Calculated properties

LAK gives RbCdHg3As3 in Pmm2, no. 25 (remark: doubtful: it includes the strain energy of another functional's geometry) a formation energy of 0.06 eV per atom. PBEsol gives a (010)-oriented surface of shcherbinaite (vanadia) (5.8 Å thick layer) an ionization potential of 6.61 eV. PBEsol gives C-site N (site 6 of 7) in 21R-carborundum in R3m, no. 160 (N doping level: 4.76%) a lattice constant a of 3.073 Å, a lattice constant c of 52.75 Å, a mean distance from the doped site to its 4 nearest neighbours of 1.900 Å and a change in volume per atom of -0.527 %. PBE gives BiGaO3 in R32 an elastic constant C13 of 99.37 GPa, an elastic constant C33 of 177.1 GPa and an elastic constant C44 of 36.15 GPa.